r2SCAN predicts that Zn2SbBr (P-4m2, tetragonal) has an electron band mass of 0.17 m0.
LDA predicts that Cu2CdPbS2Te2 (Fmm2, orthorhombic) (at a pressure of 2 GPa) (remark: without LO-TO splitting) has a highest-frequency Γ mode without LO–TO splitting of 300 1/cm.
r2SCAN predicts that cubic perovskite cesium calcium bromide (Pm-3m, cubic) (uniaxially strained by +1% along [001], zero transverse strain) has an energy relative to the unstrained structure of 0.462 meV atom⁻¹ and a σ (uniaxial, tension positive) of 0.473 GPa.
PBEsol predicts that Lu2BiSbO6 (R3) (+0.5% biaxial strain in the (0001) plane) has a static εr of 15.
r2SCANh predicts that Sr2ZnO3 (Imm2, orthorhombic) has a computed bandgap energy of 2.6 eV.
HSE06 gives YNiB2 (Amm2) (remark: without LO-TO splitting) a highest-frequency Γ mode without LO–TO splitting of 1038 1/cm.
GW (G0W0 from PBE) predicts that Ba2BeN2 (I4/mmm, tetragonal) has a computed Eg^dir of 1.665 eV.
HSE06 gives CuIr3 (Cmmm, orthorhombic) (+1.2% [100] uniaxial strain) a computed bandgap energy of 0.0 eV.
PBEsol predicts that Ni2AuCd (P4/mmm, tetragonal) (+0.5% [100] uniaxial strain) (remark: without LO-TO splitting) has a highest-frequency Γ mode without LO–TO splitting of 230 1/cm.
r2SCAN gives CdZn5S5Se (P3m1) an average volume per atom of 21 Å^3/atom.
PBEsol predicts that Ca4N2ClI (R-3m, rhombohedral) has a static εr of 14.
r2SCAN gives CaGa2Bi2O7 (R32, rhombohedral) a crystal density of 6.051 g/cm^3, a mean nearest-neighbor separation of 1.928 Å, a unit cell dimension a of 5.409 Å, a lattice constant c of 23.06 Å and a ⟨dNN⟩ (Bi site, 3-fold coordination) of 2.083 Å.
PBEsol predicts that MnCoTe (F-43m, cubic) (-1.5% [111] uniaxial strain) has an average volume per atom of 16 Å^3/atom.
r2SCAN+rVV10 gives V2CO (P4/mmm, tetragonal) (remark: not the ground state; doubtful) a net magnetic moment μ of 0.3 μB per atom.
SevenNet-l3i5 (machine-learned potential) predicts that Ba2Ta2O7 (Imma) (on the lattice of Ba2Bi2O7) has a wavenumber of the lowest-lying optical phonon at the Brillouin zone centre (negative if imaginary) of -275.0 1/cm.
optB88-vdW gives PbSi5 (C2/m, monoclinic) a computed bandgap energy of 0.2 eV.
HSE06 predicts that Li2AcBSe2S2 (Fmm2, orthorhombic) (remark: doubtful: it includes the strain energy of another functional's geometry) has an enthalpy of mixing ΔH_mix from the I-42m end members Li2AcBS4 and Li2AcBSe4 of 2.310 meV atom⁻¹.
r2SCAN+rVV10 predicts that chair graphane (CH) has a computed Eg^dir of 3.892 eV.
SOGGA gives PtZnAg2 (P-6m2, hexagonal) an average volume per atom of 15 Å^3/atom.
PET-OMAD-S (machine-learned potential) predicts that Ba9TeSe2 (C2/m, monoclinic) has a ΔHf of -0.9 eV per atom.
PBEsol+SOC gives Mn2FeGa (F-43m, cubic) (under biaxial strain of -1% in the (001) plane) a mean density of states in a window of roughly ±0.2 eV centred on EF of 1.561 states/eV per atom, a max. atomic spin moment ms of 2.402 μB and a highest atom-resolved orbital moment mL in absolute value of 0.067 μB.
PET-OMat-S+D3(BJ) (machine-learned potential) predicts that 3R-silver indium oxide (-2% [11-20] uniaxial strain) has an energy relative to the unstrained structure of 2.427 meV atom⁻¹ and a σ (uniaxial, tension positive) of -2.628 GPa.
RS-DDH gives Hf2Se4IBr3 (P1, triclinic) a computed bandgap energy of 2.3 eV.
PBEsol+D3(BJ)+U gives Cd2Zn4SeTe5 (P3m1, trigonal) a mh* (harmonic average over directions) of 0.206 m0.